Computed values

Calculations on MnZrP (Pnma) with PBEsol+DMFT yield a largest local d moment surviving at long times in the paramagnet of 1.635 μ_B and a maximum short-time (τ = 0) d-shell moment of 2.437 μ_B.

With PBEsol+DMFT, we obtain for AlNi2Nb(110) (P4/mmm) (slab thickness = 9.8 Å) a largest local d moment surviving at long times in the paramagnet of 0.233 μ_B, a maximum short-time (τ = 0) d-shell moment of 1.794 μ_B and a quasiparticle mass renormalization of 1.264.

Calculations on CoCrP(001) (Pnma) (slab thickness = 13.1 Å) with PBEsol+DMFT yield a largest local d moment surviving at long times in the paramagnet of 3.488 μ_B and a maximum short-time (τ = 0) d-shell moment of 3.732 μ_B.

With PBEsol+DMFT, we obtain for Ir2FeTi3 (P4/mmm) a largest local d moment surviving at long times in the paramagnet of 0.268 μ_B, a maximum short-time (τ = 0) d-shell moment of 1.711 μ_B and a quasiparticle mass renormalization of 1.191.

With PBEsol+DMFT, we obtain for neutral S_i in PVS4 (P-1) (simulation box of 36 atoms) a largest local d moment surviving at long times in the paramagnet of 1.404 μ_B and a maximum short-time (τ = 0) d-shell moment of 2.162 μ_B.

With PBEsol+DMFT, we obtain for Ni6PdW (P4/mmm) a largest local d moment surviving at long times in the paramagnet of 0.296 μ_B and a maximum short-time (τ = 0) d-shell moment of 1.044 μ_B.

With PBEsol+DMFT, we obtain for CoAs2O6(10-11) (P-31m) (slab thickness = 12.1 Å) (remark: not the ground state) a largest local d moment surviving at long times in the paramagnet of 2.941 μ_B and a maximum short-time (τ = 0) d-shell moment of 2.954 μ_B.

With PBEsol+DMFT, we obtain for Ga substituting for Al in MnAlF5 (Cmcm) (1 in 6) a largest local d moment surviving at long times in the paramagnet of 4.925 μ_B and a maximum short-time (τ = 0) d-shell moment of 4.932 μ_B.

With PBEsol+DMFT, we obtain for Co_Al in AlNb4C3 (P63/mmc) (Co doping level: 25%) a largest local d moment surviving at long times in the paramagnet of 0.631 μ_B and a maximum short-time (τ = 0) d-shell moment of 1.694 μ_B.

Calculations on Co5Fe(110) (P4/mmm) (slab thickness = 5.2 Å) with PBEsol+DMFT yield a largest local d moment surviving at long times in the paramagnet of 2.532 μ_B and a maximum short-time (τ = 0) d-shell moment of 2.756 μ_B.

Calculations on Mg_Ni in InNi3 (P63/mmc) (1 in every 18 substituted) with PBEsol+DMFT yield a largest local d moment surviving at long times in the paramagnet of 0.175 μ_B and a maximum short-time (τ = 0) d-shell moment of 1.008 μ_B.

With PBEsol+DMFT, we obtain for Cu4AgNi(10-10) (P-3m1) (slab thickness = 4.5 Å) a largest local d moment surviving at long times in the paramagnet of 0.370 μ_B, a maximum short-time (τ = 0) d-shell moment of 1.010 μ_B and a quasiparticle mass renormalization of 1.945.

Calculations on Ti2ZnMnO6 (R3) with PBEsol+DMFT yield a largest local d moment surviving at long times in the paramagnet of 4.777 μ_B and a maximum short-time (τ = 0) d-shell moment of 4.801 μ_B.

Calculations on FeBa2O2F2 (I4/mmm) with PBEsol+DMFT yield a largest local d moment surviving at long times in the paramagnet of 3.815 μ_B and a maximum short-time (τ = 0) d-shell moment of 3.840 μ_B.

Calculations on SnMnTl2Te4 (I-42m) with PBEsol+DMFT (remark: not the ground state) yield a largest local d moment surviving at long times in the paramagnet of 4.800 μ_B and a maximum short-time (τ = 0) d-shell moment of 4.822 μ_B.

Calculations on Ga_Pt in Ni5PtMn2 (Pbam) (1 in every 4 substituted) with PBEsol+DMFT yield a largest local d moment surviving at long times in the paramagnet of 3.526 μ_B and a maximum short-time (τ = 0) d-shell moment of 3.689 μ_B.

Calculations on Rh2CaSi2 (I4/mmm) with PBEsol+DMFT yield a largest local d moment surviving at long times in the paramagnet of 0.033 μ_B and a maximum short-time (τ = 0) d-shell moment of 1.140 μ_B.

With PBEsol+DMFT, we obtain for MnSrBa2SO5 (I4mm) a largest local d moment surviving at long times in the paramagnet of 2.493 μ_B and a maximum short-time (τ = 0) d-shell moment of 2.848 μ_B.

With PBEsol+DMFT, we obtain for Ca substituting for Ba (site 2 of 2) in Ba3Fe2AlO9 (P-3m1) (1 in 9) a largest local d moment surviving at long times in the paramagnet of 4.485 μ_B and a maximum short-time (τ = 0) d-shell moment of 4.538 μ_B.

Calculations on Ru_Cr in rock salt CrN (Fm-3m) (1 in every 16 substituted) with PBEsol+DMFT (remark: not the ground state) yield a largest local d moment surviving at long times in the paramagnet of 2.768 μ_B and a maximum short-time (τ = 0) d-shell moment of 2.995 μ_B.

With PBEsol+DMFT, we obtain for a neutral Co vacancy in Co2In3 (P-3m1) (30-atom cell) a largest local d moment surviving at long times in the paramagnet of 0.518 μ_B and a maximum short-time (τ = 0) d-shell moment of 1.466 μ_B.

With PBEsol+DMFT, we obtain for Au_Al in AlMn (P4/mmm) (1 in every 16 substituted) a largest local d moment surviving at long times in the paramagnet of 2.460 μ_B and a maximum short-time (τ = 0) d-shell moment of 2.890 μ_B.

With PBEsol+DMFT, we obtain for Cr_Ag in delafossite InAgO2 (R-3m) (Cr doping level: 14.3%) a largest local d moment surviving at long times in the paramagnet of 4.709 μ_B and a maximum short-time (τ = 0) d-shell moment of 4.741 μ_B.

Calculations on RuO2 (Pa-3) with PBEsol+DMFT yield a largest local d moment surviving at long times in the paramagnet of 0.529 μ_B and a maximum short-time (τ = 0) d-shell moment of 1.678 μ_B.